Simulation summary

crystal & symmetry & method & result \\
\hline
SrPtAl & P213 & r²SCAN & mean Sr Bader volume 20.7 Å^3; mean Pt Bader volume 42.5 Å^3; mean Al Bader volume 12.6 Å^3 \\
Ni2InTaO6 & R3 & r²SCAN+U & mean Ni Bader volume 9.0 Å^3; mean In Bader volume 11.5 Å^3; mean Ta Bader volume 9.1 Å^3; mean O Bader volume 12.1 Å^3 \\
Rb2OSeCl4 & Cmcm & r²SCAN+rVV10 & mean Rb Bader volume 27.1 Å^3; mean O Bader volume 18.6 Å^3; mean Se Bader volume 15.5 Å^3; mean Cl Bader volume 31.8 Å^3 \\
AgBSe2 & P21 & r²SCAN & mean Ag Bader volume 21.7 Å^3; mean B Bader volume 8.7 Å^3; mean Se Bader volume 30.1 Å^3 \\
CaGeP2 & C2/c & r²SCAN & mean Ca Bader volume 14.5 Å^3; mean Ge Bader volume 16.2 Å^3; mean P Bader volume 29.6 Å^3 \\
CuGaICl3 & P1 & r²SCAN+rVV10 & mean Cu Bader volume 15.3 Å^3; mean Ga Bader volume 12.2 Å^3; mean I Bader volume 43.1 Å^3; mean Cl Bader volume 30.8 Å^3 \\
ditantalum pentoxide & Pmma & r²SCAN & mean Ta Bader volume 9.1 Å^3; mean O Bader volume 13.8 Å^3 \\
Sc3Pd2Zn & P4/mmm & r²SCAN & mean Sc Bader volume 11.3 Å^3; mean Pd Bader volume 25.4 Å^3; mean Zn Bader volume 23.4 Å^3 \\
CsCuSbSe3 & P21/m & r²SCAN+rVV10 & mean Cs Bader volume 37.2 Å^3; mean Cu Bader volume 13.6 Å^3; mean Sb Bader volume 20.4 Å^3; mean Se Bader volume 33.3 Å^3 \\
Pd6InSb & P4/mmm & r²SCAN & mean Pd Bader volume 16.2 Å^3; mean In Bader volume 14.8 Å^3; mean Sb Bader volume 16.8 Å^3 \\
ScFe2Ge2 & I4/mmm & r²SCAN & mean Sc Bader volume 11.5 Å^3; mean Fe Bader volume 13.1 Å^3; mean Ge Bader volume 19.9 Å^3 \\
Fr2NaHgF6 & Fm-3m & r²SCAN & mean Fr Bader volume 35.4 Å^3; mean Na Bader volume 8.4 Å^3; mean Hg Bader volume 15.5 Å^3; mean F Bader volume 15.4 Å^3 \\